Calculations on ScNb$_{13}$N [P4/mmm] with r²SCAN yield a shear modulus of 23 GPa and a Young's modulus of 67 GPa.
Calculations on Co$_{2}$GaRh$_{3}$S$_{8}$ [R$\bar{3}$m] with r2SCAN+rVV10 yield a largest atomic moment of 2.17 μB, a magnetisation of 0.00 T and a lead of parallel spins over the best other order of -58 meV per magnetic atom.
With Boltzmann equation in PET-OMat, on a structure that the potential relaxed and DFT didn't, we obtain for KFePtO$_{4}$ [P2$_{1}$/m] (temperature: 300) a mean lattice thermal conductivity at 300 K by the Boltzmann equation in a learned potential of 5.66 W/(m K), a lattice thermal conductivity in its best direction at 300 K by the Boltzmann equation in a learned potential of 10.50 W/(m K), a lattice thermal conductivity in its worst direction at 300 K by the Boltzmann equation in a learned potential of 1.64 W/(m K), a ratio of the best direction's lattice thermal conductivity to the worst's at 300 K by the Boltzmann equation in a learned potential of 6.41, a mean lattice thermal conductivity with one isotope of each element at 300 K by the Boltzmann equation in a learned potential of 5.70 W/(m K) and a mean width of the phonons, as a share of their frequency, at 300 K by the Boltzmann equation in a learned potential of 1.77 %.
Calculations on CuHgInTe$_{3}$ [P222$_{1}$] (temperature: 300) with GGA-PBEsol (remark: without scattering by electrons) yield a lattice thermal conductivity in its best direction at 300 K by the Boltzmann equation in PBEsol of 1.72 W/(m K), a mean lattice thermal conductivity with one isotope of each element at 300 K by the Boltzmann equation in PBEsol of 1.52 W/(m K), a lattice thermal conductivity along a at 300 K by the Boltzmann equation in PBEsol of 1.14 W/(m K), a lattice thermal conductivity along b at 300 K by the Boltzmann equation in PBEsol of 1.70 W/(m K) and a lattice thermal conductivity along c at 300 K by the Boltzmann equation in PBEsol of 1.72 W/(m K).
Calculations on MgAl$_{7}$O [P4/nmm] with r²SCAN yield a resistivity times mean free path of 9.0 10⁻¹⁶ Ω m², a resistivity times mean free path, along the best axis of 6.0 10⁻¹⁶ Ω m², a resistivity times mean free path, along the worst axis of 788.6 10⁻¹⁶ Ω m² and a spin polarisation of the current, negative for the minority spin of 0.00 %.
With PBEsol, with HSE06's band energies, we obtain for wurtzite cadmium(II) selenide (carriers: holes) an acoustic phonons' share of the holes' resistance, to the nearest 5% of 5 % and a holes' density-of-states mass on HSE06's bands of 1.02 mₑ.
Calculations on Ga$_{4}$Al$_{5}$BiSb$_{6}$As$_{2}$(100) [P1] with r²SCAN yield a surface energy of 0.59 J/m2.
With r2SCAN+rVV10, we obtain for InAs$_{7}$Se$_{12}$ [Pc] a formation energy of -0.17 eV/atom.
With r2SCAN+rVV10, we obtain for Pt$_{8}$Te(112) [I4/mmm] a work function of 5.03 eV.
Calculations on cadmium carbodiimide [P6$_{3}$/mmc] with r²SCAN yield an electronic permittivity by r2SCAN of 4.13.
With r²SCAN, we obtain for silver monoxide(11$\bar{1}$) [P2/c] a surface energy of 0.65 J/m2.
With r²SCAN, we obtain for cadmium tetraiodomercurate(II) [I$\bar{4}$] a formation energy of -0.54 eV/atom.
With r²SCAN, we obtain for paraelectric LN(02$\bar{2}$1) (remark: perhaps lowered by a distortion) a surface energy of 1.02 J/m2.
Calculations on the (112) surface of TaMo [Imma] with r²SCAN yield a surface energy of 2.92 J/m2.
With derived from AMSET without the carriers' screening of phonons (r2SCAN's bands fitted to HSE06's, with spin-orbit coupling), and from the phonons' Boltzmann equation (r2SCAN+rVV10), we obtain for AgMgGaSe3 [Cm] a peak figure of merit with electrons at 600 K for the lattice scaled from 300 K of 0.32.
Calculations on PbFCl-type lanthanum fluoride sulfide with HSE06 yield a lattice thermal conductivity along a at 300 K by the Boltzmann equation in HSE06 of 4.19 W/(m K), a lattice thermal conductivity along b at 300 K by the Boltzmann equation in HSE06 of 4.19 W/(m K), a lattice thermal conductivity along c at 300 K by the Boltzmann equation in HSE06 of 3.94 W/(m K), a free path beyond which half of the heat is carried at 300 K by the Boltzmann equation in HSE06 of 15.8 nm, a mean lattice thermal conductivity with one isotope of each element at 300 K by the Boltzmann equation in HSE06 of 4.11 W/(m K) and a share of the heat-carrying phonons' scattering that is by four-phonon collisions in HSE06 at 300 K of 6 %.